compound & system & functional & remark & result \\
\hline
a-SiOCN (11 at.% H, Si$_{40}$O$_{40}$N$_{18}$C$_{10}$H$_{14}$ supercell) & one H2O molecule, at one cell's lowest site, centred 1.97 Å from the nearest atom of the undisturbed glass, closest contact H to O 1.88 Å, at rest & r2SCAN+rVV10 & the glass is a bond-switching model; for the intact gas, which may also react with the glass & harmonic wavenumber of the guest with the glass held still (highest mode) 3660 cm-1; harmonic wavenumber of the guest with the glass held still (2nd highest mode) 3590 cm-1; harmonic wavenumber of the guest with the glass held still (3rd highest mode) 1640 cm-1; harmonic wavenumber of the guest with the glass held still (4th highest mode) 600 cm-1; harmonic wavenumber of the guest with the glass held still (5th highest mode) 560 cm-1; harmonic wavenumber of the guest with the glass held still (6th highest mode) 470 cm-1 \\
amorphous SiO2 of ordinary density, built by bond switching & one H2O molecule, at one cell's lowest site, centred 2.62 Å from the nearest atom of the undisturbed glass, closest contact H to O 2.00 Å, at rest & r2SCAN+rVV10 & the glass is a bond-switching model & harmonic wavenumber of the guest with the glass held still (7th highest mode) 210 cm-1; harmonic wavenumber of the guest with the glass held still (8th highest mode) 150 cm-1; harmonic wavenumber of the guest with the glass held still (9th highest mode) 80 cm-1 \\